Computed values

1. Ag<sub>2</sub>GeO<sub>3</sub> [P2<sub>1</sub>2<sub>1</sub>2<sub>1</sub>, orthorhombic], substitutional Ga on the Ge site: the study of a defect (r²SCAN, against HSE06's band edges, with one trapped carrier's self-interaction removed) defect's formation energy in mid-gap, under the growth that favours it 0.88 eV
2. Cu3Ga3Te4Se2 [C2], Au on Cu's site: the study of a defect (r²SCAN+rVV10, against HSE06's band edges) defect's formation energy in mid-gap, under the growth that favours it 0.36 eV
3. SiTeS [P21/c], interstitial Rh: the study of a defect (r²SCAN+rVV10, against HSE06's band edges) defect's formation energy in mid-gap, under the growth that favours it 2.17 eV, interstitial's formation energy in mid-gap, from its element 0.69 eV
4. ordered In<sub>0.75</sub>Al<sub>0.25</sub>P [P-43m, cubic], substitutional Si on the P site: the study of a defect (r²SCAN, against HSE06's band edges) defect's formation energy in mid-gap, under the growth that favours it 1.06 eV
5. monoclinic GaTe, Co interstitial: the study of a defect (r²SCAN+rVV10, against HSE06's band edges) defect's formation energy in mid-gap, under the growth that favours it 1.44 eV, interstitial's formation energy in mid-gap, from its element 1.44 eV
6. ZnIn<sub>2</sub>SnAs<sub>4</sub> [I-42m, tetragonal], H interstitial: the study of a defect (r²SCAN+rVV10, against HSE06's band edges) defect's formation energy in mid-gap, under the growth that favours it 1.33 eV
7. diamond cubic Si [Fd-3m], V on Si's site: the study of a defect (r²SCAN, against HSE06's band edges) defect's formation energy in mid-gap, under the growth that favours it 3.93 eV
8. Ag3AsS4 [Pmn21], Cr on As's site: the study of a defect (r²SCAN, against HSE06's band edges) defect's formation energy in mid-gap, under the growth that favours it 1.02 eV